DFT results

harmonic phonons in HSE06 (as a correction to r²SCAN's) run on silver aluminum sulfide (P3m1) finished: lowest HSE06 optical phonon frequency at Γ (negative if imaginary) = 32 1/cm, maximum HSE06 phonon frequency at Γ (no NAC) = 448 1/cm, lowest phonon frequency at cell-doubling wavevectors (HSE06, negative if imaginary) = 18 1/cm, HSE06 most negative phonon frequency (0 if no imaginary modes) = 0 1/cm, upper limit of the phonon spectrum calculated with HSE06 = 487 1/cm, average phonon frequency (HSE06) = 214 1/cm